Simulation summary

| crystal | symmetry | method | result |
|---|---|---|---|
| ordered In0.875Al0.125As | P21212 | the study of doping limits (r2SCAN+rVV10, against HSE06's band edges) | p-type doping limit above the valence-band top -0.43 eV; n-type doping limit below the conduction-band bottom -0.99 eV |
| Ca2 Mg1 Se2 Te1 | Immm | the study of doping limits (r2SCAN+rVV10, against HSE06's band edges) | p-type doping limit above the valence-band top -0.27 eV; n-type doping limit below the conduction-band bottom 0.17 eV; higher doping limit 0.17 eV |
| Cu1 Hf1 K1 Se3 | Cmcm | the study of doping limits (r2SCAN, against HSE06's band edges) | p-type doping limit above the valence-band top -0.72 eV; n-type doping limit below the conduction-band bottom 0.18 eV |
| NiAs-type MgTe | P63/mmc | the study of doping limits (r2SCAN, against HSE06's band edges) | p-type doping limit above the valence-band top -0.22 eV; n-type doping limit below the conduction-band bottom -0.50 eV |
| O3 P2 | P21 | the study of doping limits (r2SCAN+rVV10, against HSE06's band edges) | p-type doping limit above the valence-band top -1.07 eV |
| monoclinic Ga2S3 | Cc | the study of doping limits (r2SCAN, against HSE06's band edges) | p-type doping limit above the valence-band top 0.35 eV; n-type doping limit below the conduction-band bottom 0.17 eV; higher doping limit 0.35 eV |
| Ge1 Si6 | C2 | the study of doping limits (r2SCAN, against HSE06's band edges) | p-type doping limit above the valence-band top -0.69 eV; n-type doping limit below the conduction-band bottom -0.84 eV |
| K3 S3 Ti1 | Cmce | the study of doping limits (r2SCAN, against HSE06's band edges) | p-type doping limit above the valence-band top -0.47 eV; n-type doping limit below the conduction-band bottom 0.21 eV |
| Cu2 O3 Si1 | P63/mmc | the study of doping limits (r2SCAN, against HSE06's band edges) | p-type doping limit above the valence-band top -0.50 eV |
| Al1 Ga7 Li5 Na1 Sb2 Te12 | P1 | the study of doping limits (r2SCAN, against HSE06's band edges) | p-type doping limit above the valence-band top 0.68 eV; n-type doping limit below the conduction-band bottom 0.70 eV; lower doping limit 0.68 eV |
| Cu3PS4 | P-43m | the study of doping limits (r2SCAN, against HSE06's band edges) | p-type doping limit above the valence-band top -0.90 eV; n-type doping limit below the conduction-band bottom -0.09 eV |
| BaZnO2 | P3121 | the study of doping limits (r2SCAN, against HSE06's band edges) | p-type doping limit above the valence-band top 0.46 eV |